First-principles data

| Formula | Symmetry | Functional | Result |
|---|---|---|---|
| Ni3PdPt3 | R-3, No. 148 | r2SCAN meta-GGA | magnitude of C_Q(Pd) 23.0 MHz; highest-frequency Pd NQR line 6.91 MHz |
| RbCuHfSe3 | P21/m, No. 11 | r2SCAN+rVV10 | magnitude of C_Q(Cu) 11.3 MHz; highest-frequency Cu NQR line 5.64 MHz; V_zz at the Hf nucleus -8.76 ×10²¹ V/m²; asymmetry parameter of the electric field gradient at Hf 0.36; magnitude of C_Q(Hf) 713 MHz; highest-frequency Hf NQR line 151 MHz |
| Sr2CrSbO6 | P21/c, No. 14 | r2SCAN+U | magnitude of C_Q(Cr) 0.772 MHz; highest-frequency Cr NQR line 0.388 MHz; V_zz at the Sb nucleus 0.71 ×10²¹ V/m²; asymmetry parameter of the electric field gradient at Sb 0.42; magnitude of C_Q(Sb) 9.27 MHz; highest-frequency Sb NQR line 2.69 MHz |
| Ba2MgAg4Ga3 | P-4m2, No. 115 | r2SCAN meta-GGA | magnitude of C_Q(Mg) 4.33 MHz; highest-frequency Mg NQR line 1.30 MHz |